Compound & Space group & System & Method & net spin moment [μB/atom] \\
\hline
CeB6 & Pm-3m & (111) surface, 4.7 Å film & PBEsol & 0.07 \\